crystal  symmetry  case  theory  result
ordered HgS0.5Se0.5  P-4m2  ε_biax = +1% in the (001) plane, all other strains zero  GGA-PBE  mean distance to the nearest neighbour 2.655 Å; shortest distance from Hg to its first shell of neighbours 2.634 Å; longest distance from Hg to its first shell of neighbours 2.717 Å
BiSbSe3  -  sheet, +2% biaxial strain in its plane  GGA-PBEsol  mean distance to the nearest neighbour 2.862 Å; height between the outermost atoms 6.772 Å; shortest distance from Se to its first shell of neighbours 2.807 Å; longest distance from Se to its first shell of neighbours 3.060 Å